With r2SCAN + SOC, we obtain for tetragonal CuAlOSe (#129) (remark: The undoped crystal's own electrons and holes change the coefficient by 10 μV/K or more up to 10²¹ per cm³ at 300 K, up to 10²¹ at 600 K and up to 10²¹ at 900 K, and the second set's often at heavier doping and lower temperature too. Those values hang on the overlap, and on giving electrons and holes the same relaxation time. r2SCAN can close a real gap. HSE06 gives these bands no gap) an intrinsic carrier concentration at 300 K of 8.3e+20 per cm³, an intrinsic carrier concentration at 600 K of 9.4e+20 per cm³ and an intrinsic carrier concentration at 900 K of 1.1e+21 per cm³.
With HSE06 + SOC, we obtain for orthorhombic Ca2ZnBi2 (#36) an intrinsic carrier concentration at 300 K of 2.3e+19 per cm³, an intrinsic carrier concentration at 600 K of 3.4e+19 per cm³ and an intrinsic carrier concentration at 900 K of 5e+19 per cm³.
Calculations on Ti2TlC MAX phase with HSE06 + SOC yield an intrinsic carrier concentration at 300 K of 9.2e+21 per cm³, an intrinsic carrier concentration at 600 K of 9.2e+21 per cm³ and an intrinsic carrier concentration at 900 K of 9.2e+21 per cm³.
With r2SCAN + SOC, we obtain for monoclinic Y3ScS6 (#11) an intrinsic carrier concentration at 600 K of 2.3e+14 per cm³ and an intrinsic carrier concentration at 900 K of 3.1e+16 per cm³.
Calculations on SrCaGaGeN (P21/m) with HSE06 + SOC yield an intrinsic carrier concentration at 300 K of 1.8e+15 per cm³, an intrinsic carrier concentration at 600 K of 5.8e+17 per cm³ and an intrinsic carrier concentration at 900 K of 5.4e+18 per cm³.
Calculations on rhombohedral ordered Hg0.5Cd0.5S (#160) with HSE06 + SOC yield an intrinsic carrier concentration at 600 K of 4.6e+14 per cm³ and an intrinsic carrier concentration at 900 K of 3.3e+16 per cm³.
Calculations on tetragonal Cu6TaVS8 (#115) with r2SCAN + SOC (remark: The undoped crystal's own electrons and holes change the coefficient by 10 μV/K or more up to 10¹⁸ per cm³ at 900 K, and the second set's often at heavier doping and lower temperature too. Those values hang on the gap, and on giving electrons and holes the same relaxation time. r2SCAN usually makes a gap too narrow. HSE06 gives these bands a gap of 2.14 eV) yield an intrinsic carrier concentration at 600 K of 1.1e+15 per cm³ and an intrinsic carrier concentration at 900 K of 1.6e+17 per cm³.
With HSE06 + SOC, we obtain for Cu2ZrTeS2 (C2/m) an intrinsic carrier concentration at 300 K of 5.1e+13 per cm³, an intrinsic carrier concentration at 600 K of 8.2e+16 per cm³ and an intrinsic carrier concentration at 900 K of 1.3e+18 per cm³.
Calculations on tetragonal Ag2BeSiTe4 (#82) with r2SCAN + SOC yield an intrinsic carrier concentration at 600 K of 6.9e+14 per cm³ and an intrinsic carrier concentration at 900 K of 6.3e+16 per cm³.
With r2SCAN + SOC, we obtain for orthorhombic CuGaO2 (#33) (remark: The undoped crystal's own electrons and holes change the coefficient by 10 μV/K or more up to 10²⁰ per cm³ at 600 K and up to 10²¹ at 900 K, and the second set's often at heavier doping and lower temperature too. Those values, of which some even have their sign reversed, hang on the gap, and on giving electrons and holes the same relaxation time. r2SCAN usually makes a gap too narrow. HSE06 gives these bands a gap of 1.53 eV; The holes are so heavy that they may hop rather than move in bands, which the calculation assumes) an intrinsic carrier concentration at 300 K of 1e+16 per cm³, an intrinsic carrier concentration at 600 K of 4e+18 per cm³ and an intrinsic carrier concentration at 900 K of 3.4e+19 per cm³.
With r2SCAN + SOC, we obtain for triclinic AuN2Te (#2) (remark: The undoped crystal's own electrons and holes change the coefficient by 10 μV/K or more up to 10¹⁸ per cm³ at 600 K and up to 10¹⁹ at 900 K, and the second set's often at heavier doping and lower temperature too. Those values hang on the gap, and on giving electrons and holes the same relaxation time. r2SCAN usually makes a gap too narrow. HSE06 gives these bands a gap of 1.13 eV) an intrinsic carrier concentration at 600 K of 8.2e+16 per cm³ and an intrinsic carrier concentration at 900 K of 1.9e+18 per cm³.
With HSE06 + SOC, we obtain for tetragonal CuGa2AsSe2 (#119) an intrinsic carrier concentration at 600 K of 3.5e+15 per cm³ and an intrinsic carrier concentration at 900 K of 1.1e+17 per cm³.